Simulation summary

Sn2Zn2CaSr(11-20) slab in P3m1, thickness t = 4.7 Å by vdW-DF2 => conduction band minimum below the vacuum level 2.45 eV
InZnCsCl6(11-20) slab in P312, thickness t = 9.7 Å by HSEsol => conduction band minimum below the vacuum level 3.41 eV
TeSe2 in C2, two-dimensional crystal, number of layers: 3 by HSE06+D3 => conduction band minimum below the vacuum level 3.62 eV
cation-ordered orthorhombic zinc titanium nitride(010) slab, thickness t = 6.5 Å by r²SCAN => conduction band minimum below the vacuum level 2.50 eV